Calculated properties

When Li2PdCl4 (Cmce, No. 64) is calculated with r2SCAN, the density is 3.15 g/cm³, the energy above competing phases is 13 meV/atom and the cohesive energy is 3.24 eV/atom.
We ran r2SCAN on omega-Zr (P6/mmm) (no spin) and found that its density is 6.55 g/cm³, its cohesive energy is 5.69 eV/atom and its states at Fermi level is 0.866 per eV per atom. Experiment gives Zr (P63/mmc) a cohesive energy of 6.34 eV per atom (sublimation enthalpy). Experiment gives Zr (ω, P6/mmm) a density of 6.59 g/cm³.
When TiGaGe (Cmcm, No. 63) is calculated with r2SCAN, the density is 6.66 g/cm³, the energy above competing phases is 17 meV/atom, the cohesive energy is 4.26 eV/atom and the states at Fermi level is 0.50 per eV per atom.
When SrAu2Se2 (I41/amd, No. 141) is calculated with r2SCAN+rVV10, the density is 8.13 g/cm³, the energy above competing phases is 64 meV/atom and the cohesive energy is 3.92 eV/atom.